Computed values

* P1 Pt2 (Fm3̄m): r²SCAN lowest optical phonon at the zone centre (negative if imaginary) 116.1 cm⁻¹
* Ge1 Hf2 O6 (C222): MACE-MPA-0 (machine-learned potential) lowest optical phonon at the zone centre (negative if imaginary) -65.81 cm⁻¹
* Fe1 Se1, 2D sheet: LDA (remark: doubtful) lowest optical phonon at the zone centre (negative if imaginary) 140.8 cm⁻¹
* Bi1 Ga1 O3 (R3̄c): PBE lowest optical phonon at the zone centre (negative if imaginary) -144.4 cm⁻¹
* ordered AlAs₀.₇₅Sb₀.₂₅ (Cm): PBEsol lowest optical phonon at the zone centre (negative if imaginary) 57.18 cm⁻¹
* Cd1 Ni1 O4 (Imma): LDA lowest optical phonon at the zone centre (negative if imaginary) -35.95 cm⁻¹
* ordered In₀.₅Al₀.₅Sb (I4̄2d), +1% (001) biaxial strain: PBEsol lowest optical phonon at the zone centre (negative if imaginary) 45.78 cm⁻¹
* Bi1 Sb1 Se1 Te2 (R3m), (0001)-plane biaxial strain: +3.6%, cell clamped out of plane: PBE+D3(BJ) lowest optical phonon at the zone centre (negative if imaginary) 39.29 cm⁻¹